Simulation summary

At the PBEsol level, tetragonal SrCaCo₄N₄ in I422 (remark: doubtful: the cell and its end members may not have kept one structure) shows an enthalpy of mixing ΔH_mix from the I4/mcm end members SrCo₂N₂ and CaCo₂N₂ of 5.260 meV per atom.